First-principles data

When Pt3B in P2221, no. 17 is calculated with DFT (PBEsol), the mean density of states in a window of roughly ±0.4 eV centred on EF is 0.474 states/eV per atom.

We ran r²SCAN+rVV10 on P on the O site (3-fold site) in Ca4Al6O13 in I-43m, no. 217 (1-in-26 replacement) and found that its cell spin magnetic moment is 1 μB and its largest single-site spin moment (m_max) is 0.455 μB.